DFT results

Calculations on CuBTe2 [I-42d] with r2SCAN+rVV10 yield an enthalpy of formation of 0.10 eV/atom.